Computed values

r2SCAN ΔSCF run on reduced-density amorphous InGaZnO4 (ρ = 5.24 g cm⁻³), Ga atom (neighbours O at 1.91, 1.92, 1.95 and 2.12 Å; H at 1.57 Å; nearest metal Zn at 2.89 Å; 1.57 Å from the defect) at an O vacancy holding one H (charge -1; as H on metal; the missing O was bonded to 2 Ga and 1 Zn; nearest metals Zn at 1.5 Å, Ga at 1.7 Å, Ga at 2.1 Å, In at 3.3 Å and In at 3.8 Å) (remark: not checked against measurements; a learned potential made the glass; metals trap two of the electrons, and in HSE06 such forms are almost never as stable as charge +1; without the cell's charged background, about 0.2 eV higher per unit of positive charge) finished: core-level Ga 2p binding-energy shift (relative to its element's mean in the defect-free film) = -0.38 eV
HSE06 ΔSCF on r2SCAN geometries run on beta-Ga2O3 in C2/m, no. 12, cadmium at the gallium position, charge -1, on the Ga site with 6 O at 1.94 to 2.07 Å, atom: Ga with 6 O at 1.90 to 2.08 Å, 3.1 Å from the defect (remark: such values missed their lab check, which had only other elements) finished: core-level Ga 2p binding-energy shift (relative to the same site in the perfect crystal) = -0.52 eV, core-level Ga 2p binding-energy shift (relative to the mean over Ga's sites in the perfect crystal) = -0.57 eV